gaseous InMeF2, name: difluoro(methyl)indium by binary-encounter-Bethe (BEB) theory on Hartree-Fock orbitals with an ωB97M-V threshold (remark: not checked against measurements) -> total cross section for ionization by electron impact at 12 eV 0.0247 Å², total cross section for ionization by electron impact at 15 eV 0.276 Å², total cross section for ionization by electron impact at 20 eV 1.59 Å², total cross section for ionization by electron impact at 30 eV 3.98 Å², total cross section for ionization by electron impact at 50 eV 6.67 Å², total cross section for ionization by electron impact at 70 eV 7.71 Å²